According to r2SCAN+U, Co₃SnO₆ in R3, rhombohedral has a calculated band gap of 1.10 eV. At the r2SCAN meta-GGA level, Sc₂Pt₂In in P3m1, trigonal shows a density of 9.84 g/cm³, a cohesive energy of 5.47 eV/atom and a states at Fermi level of 0.692 per eV per atom. According to PBEsol+DMFT at 600 K with a fixed double counting, YNi₂O₄ in I4₁/a, tetragonal (double counting: fixed, kelvin: 600) has a magnetic ions' share of the states at the poorer edge of the gap by DMFT, taken as 0 if there is no gap or a wide band sets it of 0.0 %. According to r2SCAN+rVV10, LiAgBi₂Se₄ in P3̄m1, trigonal has a formation energy of -0.55 eV per atom.